DFT results

* trigonal BaSnSeO₆ in P312: PBEsol elastic constant C33 117.7 GPa, elastic constant C44 35.28 GPa, ν_VRH 0.313, polycrystalline longitudinal sound velocity 5.338 km s⁻¹, polycrystalline shear wave velocity 2.784 km s⁻¹, θ_D from elastic constants 377.7 K
* NbRh2Al3 in P4/mmm: PBEsol elastic constant C33 249.9 GPa, elastic constant C44 124.5 GPa, ν_VRH 0.285, polycrystalline longitudinal sound velocity 6.474 km s⁻¹, polycrystalline shear wave velocity 3.548 km s⁻¹, θ_D from elastic constants 486.2 K
* VIrCo in P63/mmc: HSE06 elastic constant C33 599.0 GPa, elastic constant C44 156.6 GPa, ν_VRH 0.272, polycrystalline longitudinal sound velocity 6.302 km s⁻¹, polycrystalline shear wave velocity 3.528 km s⁻¹, θ_D from elastic constants 509.6 K
* Rb2Cs2OBr2 in I4/mmm: PBEsol elastic constant C33 31.11 GPa, elastic constant C44 4.16 GPa, ν_VRH 0.317, polycrystalline longitudinal sound velocity 2.426 km s⁻¹, polycrystalline shear wave velocity 1.257 km s⁻¹, θ_D from elastic constants 122.7 K
* Ta3Li2 in I4/mmm: PBEsol elastic constant C33 68.03 GPa, elastic constant C44 27.30 GPa, ν_VRH 0.283, polycrystalline longitudinal sound velocity 3.214 km s⁻¹, polycrystalline shear wave velocity 1.769 km s⁻¹, θ_D from elastic constants 227.5 K
* MgYIr2Ge2 in P-3m1: HSE06 elastic constant C33 178.8 GPa, elastic constant C44 58.74 GPa, ν_VRH 0.293, polycrystalline longitudinal sound velocity 4.508 km s⁻¹, polycrystalline shear wave velocity 2.440 km s⁻¹, θ_D from elastic constants 312.8 K
* trigonal Zr₃VP₄ in P3m1: HSE06 elastic constant C33 282.9 GPa, elastic constant C44 137.6 GPa, ν_VRH 0.246, polycrystalline longitudinal sound velocity 7.125 km s⁻¹, polycrystalline shear wave velocity 4.134 km s⁻¹, θ_D from elastic constants 530.3 K
* hexagonal CaHfCu₄Al₂ in P6̄m2: PBEsol elastic constant C33 104.8 GPa, elastic constant C44 42.03 GPa, ν_VRH 0.260, polycrystalline longitudinal sound velocity 4.750 km s⁻¹, polycrystalline shear wave velocity 2.707 km s⁻¹, θ_D from elastic constants 354.4 K
* hexagonal Ge₃C in P6₃mc: HSE06 elastic constant C33 273.3 GPa, elastic constant C44 62.18 GPa, ν_VRH 0.225, empirical Vickers hardness estimate 10.34 GPa, polycrystalline longitudinal sound velocity 5.873 km s⁻¹, polycrystalline shear wave velocity 3.499 km s⁻¹
* rhombohedral GaAl₂BSb₄ in R3m: PBEsol elastic constant C33 128.0 GPa, elastic constant C44 29.17 GPa, ν_VRH 0.268, empirical Vickers hardness estimate 4.909 GPa, polycrystalline longitudinal sound velocity 4.560 km s⁻¹, polycrystalline shear wave velocity 2.567 km s⁻¹
* tetragonal YCoZnAl₂ in I4mm: PBEsol elastic constant C33 137.9 GPa, elastic constant C44 40.37 GPa, ν_VRH 0.356, polycrystalline longitudinal sound velocity 5.214 km s⁻¹, polycrystalline shear wave velocity 2.466 km s⁻¹, θ_D from elastic constants 321.9 K
* Sc2PbZrO6 in R3: HSE06 elastic constant C33 208.0 GPa, elastic constant C44 60.47 GPa, ν_VRH 0.310, polycrystalline longitudinal sound velocity 6.271 km s⁻¹, polycrystalline shear wave velocity 3.293 km s⁻¹, θ_D from elastic constants 466.0 K
* tetragonal SrIrSi in P4/nmm: PBEsol elastic constant C33 23.81 GPa, elastic constant C44 29.39 GPa, direction-averaged ω_p 3.668 eV, ħω_p,ab 3.323 eV, c-axis Drude plasma frequency 4.275 eV, direction-averaged resistivity scaling figure of merit (ρ_0λ) 18.41 10⁻¹⁶ Ω m²
* hexagonal Lu₂TeSeH₂ in P6̄m2, superlattice with 1/1 periodicity: PBEsol elastic constant C33 181.4 GPa, elastic constant C44 76.47 GPa, ν_VRH 0.184, polycrystalline longitudinal sound velocity 4.339 km s⁻¹, polycrystalline shear wave velocity 2.699 km s⁻¹, θ_D from elastic constants 350.1 K
* tetragonal LaYPt₂B₂N₂ in P4mm: PBEsol elastic constant C33 409.5 GPa, elastic constant C44 86.95 GPa, ν_VRH 0.285, polycrystalline longitudinal sound velocity 5.648 km s⁻¹, polycrystalline shear wave velocity 3.099 km s⁻¹, θ_D from elastic constants 431.5 K
* trigonal ZrTiSe₂Te₂ in P3m1: HSE06+D3(BJ) elastic constant C33 66.50 GPa, elastic constant C44 25.71 GPa, ν_VRH 0.194